First-principles data

Within transition-state theory with Eckart tunneling on PBE0-D3(BJ)//ωB97X-D3(BJ), the bimolecular gas-phase exchange SiHI<sub>2</sub>CH<sub>3</sub> + Al(CH<sub>3</sub>)<sub>3</sub> → SiI<sub>2</sub>(CH<sub>3</sub>)<sub>2</sub> + AlH(CH<sub>3</sub>)<sub>2</sub> (remark: not checked against measurements) is found to have a log10 of the rate constant in cm³ molecule⁻¹ s⁻¹ (100 °C, high-pressure limit) of -25.6, a log10 of the rate constant in cm³ molecule⁻¹ s⁻¹ (200 °C, high-pressure limit) of -23.6, a log10 of the rate constant in cm³ molecule⁻¹ s⁻¹ (300 °C, high-pressure limit) of -22.2 and a log10 of the rate constant in cm³ molecule⁻¹ s⁻¹ (400 °C, high-pressure limit) of -21.2.